Computed values

Formula & Symmetry & System & Method & Remark & Result \\
\hline
TaTi2O6 & P-31m & - & PBEsol+SOC & - & calculated bandgap energy 0.00 eV \\
V₃Mo₃Si₂ & R32 & Sb_{Si} defect, sublattice concentration 1/8 & r²SCAN+D3(BJ) & - & density of states N(E) averaged over approximately E_F ± 0.4 eV 0.454 states/eV per atom \\
Si₆C & R3m & neutral v_{Si} defect (site 11 of 12), simulation box of 42 atoms & DFT (PBEsol) & - & density of states N(E) averaged over approximately E_F ± 0.4 eV 0.180 states/eV per atom \\
Ca₄YIn₅ (110) surface & P4/mmm & 8.0 Å thin film & DFT (PBEsol) & doubtful: the cells may differ in a second way, such as a distortion that only some of them made, so their differences needn't come from the stated change & electron work function 3.59 eV \\
NbMo₃WAl & Cm & - & PET-OMat-S (machine-learned potential) & - & bulk modulus B_0 207 GPa \\
Ta₂W₅MoN₈ & P1 & neutral v_{N} defect (site 3 of 8), simulation box of 32 atoms & r²SCAN+SOC & - & density of states N(E) averaged over approximately E_F ± 0.4 eV 0.368 states/eV per atom \\
NbTi2C3 & P-3m1 & (10-10) surface, 5.3 Å film & HSE12 & - & density of states N(E) averaged over approximately E_F ± 0.2 eV 0.157 states/eV per atom \\
LaPd₅Al₂ & I4/mmm & neutral v_{La} defect, simulation box of 32 atoms & DFT (PBEsol) & - & density of states N(E) averaged over approximately E_F ± 0.4 eV 0.344 states/eV per atom \\